Ba2ScPbO6 (space group Fm-3m), neutral Ba vacancy, 30-atom cell by r²SCAN -> density of states within about 0.4 eV of the Fermi energy 0.897 states/eV per atom
Ti2Pd9Al (space group P4/mmm), point defect Zn_Al, site fraction 1/4 by r²SCAN -> density of states within about 0.4 eV of the Fermi energy 0.464 states/eV per atom
Sc3Ni8In (space group R3m) by GGA-PBEsol (remark: doubtful: it relaxed to a cell whose proportions differ from the given one's by over 8%) -> density of states within about 0.4 eV of the Fermi energy 0.827 states/eV per atom
PdSn5 (space group Fmmm), point defect Zn_Pd, site fraction 1/4 by r2SCAN+rVV10 -> density of states within about 0.4 eV of the Fermi energy 0.410 states/eV per atom
La2ScPt2 (space group P4/mbm), point defect Zn_Pt, site fraction 1/12 by HISS -> density of states within about 0.4 eV of the Fermi energy 0.815 states/eV per atom
FeRhNi2 (space group P4/mmm) by GGA-PBEsol -> density of states within about 0.4 eV of the Fermi energy 1.003 states/eV per atom, near-E_F spin polarization -13.84 %, shear modulus (VRH average) 110.0 GPa, VRH-averaged elastic modulus E 284.8 GPa, elastic modulus C11 313.5 GPa, elastic modulus C12 201.8 GPa
Nb6Mo5Mn (space group Immm) by r2SCAN+rVV10 -> density of states within about 0.4 eV of the Fermi energy 0.650 states/eV per atom
TaMnTe2, neutral point defect V_Mn in a sheet, 32 atoms/cell by r²SCAN -> density of states within about 0.4 eV of the Fermi energy 0.498 states/eV per atom, near-E_F spin polarization 2.07 %, cell spin magnetic moment 10.71 μ_B, largest single-site spin moment (m_max) 2.836 μ_B
Hf6ZrCN6 (space group R3m), neutral point defect V_Hf (site 3 of 6), 42 atoms/cell by HSE -> density of states within about 0.4 eV of the Fermi energy 0.199 states/eV per atom
Y5Ir3 (space group P63/mcm), Hf substituting for Y (14-fold site), 1 in 20 by r2SCAN+rVV10 -> density of states within about 0.4 eV of the Fermi energy 0.694 states/eV per atom
L12 TiRh3, point defect Au_Rh, site fraction 1/24 by HSE -> density of states within about 0.4 eV of the Fermi energy 0.524 states/eV per atom
GaSiTe4 (space group I-4), point defect Ge_Ga, site fraction 1/8 by HSE (remark: doubtful: the cells may differ in a second way, such as a distortion that only some of them made, so their differences needn't come from the stated change) -> density of states within about 0.4 eV of the Fermi energy 0.506 states/eV per atom
SrAs3 (space group C2/m) by r2SCAN+D3(BJ)-ATM -> density of states within about 0.4 eV of the Fermi energy 0.089 states/eV per atom
Hf4Ti2SiGe3 (space group Amm2) by LDA -> density of states within about 0.4 eV of the Fermi energy 0.796 states/eV per atom
Au2Cu (space group I4/mmm), Ag substituting for Au, 1 in 18 by r²SCAN -> density of states within about 0.4 eV of the Fermi energy 0.266 states/eV per atom
VNi14Si (space group P4/mmm), neutral Ni vacancy (site 4 of 5), 32-atom cell by GGA-PBEsol -> density of states within about 0.4 eV of the Fermi energy 1.401 states/eV per atom, near-E_F spin polarization -27.01 %, cell spin magnetic moment 6.675 μ_B, largest single-site spin moment (m_max) 0.494 μ_B